Simulation summary

crystal & theory & remark & result \\
\hline
P3221 SiO2(10-10) on R-3m AgScO2(0001) & r2SCAN+rVV10 with HSE06 band edges & - & valence band lineup (SiO2 measured from AgScO2) -2.92 eV; conduction band lineup (SiO2 measured from AgScO2) 1.43 eV \\
P63/mmc InSe(0001) on C2/m As2Te3(100) & r2SCAN+rVV10 with HSE06 band edges & - & valence band lineup (InSe measured from As2Te3) -0.721 eV; conduction band lineup (InSe measured from As2Te3) -0.265 eV \\
Fm-3m Xe (100)/I-4 ZnIn2Te4 (001) heterojunction, lattice match 2 & r2SCAN+rVV10 with HSE06 band edges & - & valence band lineup (Xe measured from ZnIn2Te4) -3.13 eV; conduction band lineup (Xe measured from ZnIn2Te4) 2.40 eV \\
C2/m Ga2O3 (100)/C2/c Li3TaO4 (001) heterojunction & r2SCAN+rVV10 with HSE06 band edges & - & valence band lineup (Ga2O3 measured from Li3TaO4) 0.0454 eV; conduction band lineup (Ga2O3 measured from Li3TaO4) -1.94 eV \\
Fm-3m LiCl(100) on I4mm Pb2ZrTiO6(110) [perovskite (100)] & r2SCAN+rVV10 with HSE06 band edges & - & valence band lineup (LiCl measured from Pb2ZrTiO6) -1.69 eV \\
P4_12_12 SiO2 (001)/I23 Bi12SiO20 (100) heterojunction, lattice match 2 & r2SCAN+rVV10 with HSE06 band edges & - & valence band lineup (SiO2 measured from Bi12SiO20) -2.12 eV; conduction band lineup (SiO2 measured from Bi12SiO20) 2.07 eV \\
Cmcm Al2TiO5 (010)/Pnma SrGd2O4 (001) heterojunction & r2SCAN+rVV10 with HSE06 band edges & 4f levels left out & valence band lineup (Al2TiO5 measured from SrGd2O4) -0.784 eV; conduction band lineup (Al2TiO5 measured from SrGd2O4) -1.15 eV \\
I4_1/amd TiO2 (101)/Cmc2_1 Rb2S3 (100) heterojunction & r2SCAN+rVV10 with HSE06 band edges & - & valence band lineup (TiO2 measured from Rb2S3) -2.96 eV; conduction band lineup (TiO2 measured from Rb2S3) -1.77 eV \\
Fm-3m NaF(100) on I4/mmm Ba2ZrO4(001) & r2SCAN+rVV10 with HSE06 band edges & - & valence band lineup (NaF measured from Ba2ZrO4) -3.62 eV; conduction band lineup (NaF measured from Ba2ZrO4) 0.601 eV \\
Fm-3m LiBr (100)/I4_1/a BaMoO4 (001) heterojunction & r2SCAN+rVV10 with HSE06 band edges & - & valence band lineup (LiBr measured from BaMoO4) 1.63 eV; conduction band lineup (LiBr measured from BaMoO4) 2.23 eV \\
Cmce Bi2TeO6 (010)/F-43m BN (100) heterojunction, lattice match 2 & r2SCAN+rVV10 with HSE06 band edges & - & valence band lineup (Bi2TeO6 measured from BN) -1.63 eV; conduction band lineup (Bi2TeO6 measured from BN) -4.46 eV \\
P4_2/mnm MgF2 (110)/P2_13 FeSi (100) heterojunction & r2SCAN+rVV10 with HSE06 band edges & - & valence band lineup (MgF2 measured from FeSi) -6.43 eV; conduction band lineup (MgF2 measured from FeSi) 1.75 eV \\